LAK on r²SCAN geometries gives an O atom (bonded to 3 In and 1 Zn at 2.02 to 2.30 Å) in amorphous InGaZnO4 (defect-free, quenched sample 3) (remark: such values missed their lab check; a learned potential made the glass) an oxygen-17 quadrupolar coupling C_Q of 2.14 MHz.